Ge1 Ru4 Si3 in R3 (+3% biaxial strain in the (11-20) plane) was studied in PET-OMat-S (machine-learned potential), where its volume equals 14 Å³ per atom. InSc3O6 in Cm (+1.2% biaxial strain in the (010) plane) was studied in PBEsol, where its volume equals 12 Å³ per atom.